half-Heusler LuNiSb (F-43m), (110) surface, 4.4 Å thick layer by DFT (PBEsol) → avg. NN distance r_NN 2.492 Å, extent of the slab's atomic coordinates along the surface normal 2.317 Å, shortest interatomic distance d_min 2.422 Å
scandia (R-3c), neutral vacancy on the oxygen sublattice, 40-atom supercell, O-rich conditions by DFT (PBE) (remark: doubtful: it includes the strain energy of another functional's geometry) → formation energy E_f 6.54 eV
thiogallate-type cadmium thioaluminate, neutral vacancy on the aluminum sublattice (site 1 of 2), 35-atom cell, chemical potentials of the pure elements by DFT (LDA) (remark: doubtful: it includes the strain energy of another functional's geometry) → formation energy E_f 5.79 eV
LiPdGa2 (Fm-3m), neutral Li vacancy, 32-atom cell by DFT (r2SCAN) → average outward displacement of the defect's nearest neighbors -0.117 Å, maximum host-atom displacement Δr_max 0.117 Å
In5Sb3 (I4/mmm) by DFT (PBE) → bulk modulus B 41 GPa
BaSrSi4 (C2221) by DFT (PBEsol) → formation enthalpy -0.42 eV atom⁻¹
face-centered cubic aluminum, (110) surface, 14.2 Å thick layer by WC → density of states within about 0.2 eV of the Fermi energy 0.431 states/eV per atom
Ti2VFe3 (P-3m1) by rSCAN (remark: doubtful) → density of states within about 0.4 eV of the Fermi energy 0.557 states/eV per atom, spin polarization near E_F 6.09 %, maximum atom-resolved spin moment 2.089 μ_B
SnSi4Ge5 (Cm) by PW91 → density of states within about 0.4 eV of the Fermi energy 0.069 states/eV per atom
Ga2Al2GeO8 (C2/m), (001) surface, 22.9 Å thick layer by DFT (LDA) → E_vac − E_VBM 7.02 eV
Mg4ZnO5 (C2/m), (100) surface, 8.6 Å film by DFT (PBEsol) → E_vac − E_VBM 4.37 eV
boron nitride, neutral vacancy on the boron sublattice in a sheet, 32 atoms/cell by DFT (LDA) → E_vac − E_VBM 6.20 eV
C15 TaV2 by DFT (r2SCAN) → unit-cell edge length a 7.101 Å [measured: a = 7.16 Å (MgCu2 type, neutron diffraction)]
Cs4Au7Sn2 (R-3m), Ag substituting for Au (6-fold site), 1 in 14 by DFT (PBE) (remark: doubtful: it includes the strain energy of another functional's geometry) → substitution energy 0.33 eV
InGa2P3 (P3m1), (11-20) surface, 5.9 Å thick layer by DFT (PBEsol) → E_vac − E_VBM 5.34 eV
2H-WSSe (P63mc), sheet, 2 layers by rev-vdW-DF2 (remark: doubtful) → E_vac − E_VBM 5.92 eV
tetragonal diplatinum silicide, (101) surface, 16.4 Å thick layer by MACE-MPA-0 (machine-learned potential) (remark: doubtful) → surface energy γ 1.38 J m⁻²
MoSeTe (P-6m2), tungsten incorporated on the molybdenum sublattice (next to 6 Se), 1 in every 8 substituted by DFT (PBE) (remark: doubtful: it includes the strain energy of another functional's geometry) → substitution energy 0.35 eV
Pt3Ge2 (Cmcm), Bi substituting for Ge (7-fold site), 8.33% Bi by DFT (PBEsol) → density of states within about 0.4 eV of the Fermi energy 0.374 states/eV per atom
Ge4Se3Te (Cmc21), freestanding sheet, 1-layer by DFT (LDA) (remark: doubtful: it includes the strain energy of another functional's geometry) → formation enthalpy -0.05 eV atom⁻¹
cubic aluminum arsenide, (110) surface, 12.2 Å thick layer by hybrid DFT (HSE06) → calculated smallest direct gap 2.311 eV [measured: bulk AlAs (zincblende, F-43m): smallest direct gap = 3.14 eV (300 K, transmission)]
L10 NiPd (P4/mmm), (110) surface, 9.4 Å thick layer by DFT (PBEsol) → avg. NN distance r_NN 2.539 Å, extent of the slab's atomic coordinates along the surface normal 7.613 Å, shortest interatomic distance d_min 2.486 Å
HZO (P-4m2), neutral copper interstitial defect, 24 atoms/cell by DFT (PBEsol) → calculated width of the largest electronic gap close to E_F 2.874 eV, calculated energy separation between the highest filled and lowest empty states 0.000 eV
tungsten phosphide, (100) surface slab, approximately 11 Å thick, with Sb on the outermost P sites by DFT (LDA) → density of states within about 0.2 eV of the Fermi energy 0.442 states/eV per atom
ScInN2 (R-3m), hafnium incorporated on the scandium sublattice, 1 in every 7 substituted by PET-MAD-S 1.6 (machine-learned potential) → substitution energy -0.13 eV
GaAlP2 (P3m1), mercury incorporated on the aluminum sublattice (site 2 of 3), 1 in every 9 substituted by r²SCAN+rVV10 (remark: doubtful: it includes the strain energy of another functional's geometry) → substitution energy 2.72 eV
TiSnSe4 (P21/m) by PBE+D3(BJ) → unit-cell edge length a 8.637 Å, b-axis lattice constant 3.688 Å, unit cell dimension c 8.869 Å, crystallographic density D_x 5.689 g/cc, avg. NN distance r_NN 2.590 Å, cell angle beta (conventional cell) 94.54 deg
NdRh2Si2 (I4/mmm), neutral neodymium antisite on the rhodium site, 25-atom cell, chemical potentials of the pure elements by DFT (PBEsol) → formation energy E_f 3.93 eV
Cs2PtCl3I3 (R3m) by DFT (PBE) → calculated smallest direct gap 1.248 eV
NiPt2Pd3Si3 (Amm2) by DFT (PBE) → density of states within about 0.4 eV of the Fermi energy 0.225 states/eV per atom
clausthalite (lead(II) selenide), (001) surface, 15.3 Å thick layer by DFT (PBE) → E_vac − E_VBM 4.54 eV
cadmium pyrophosphate (C2/m) by PBE0 → calculated bandgap 5.41 eV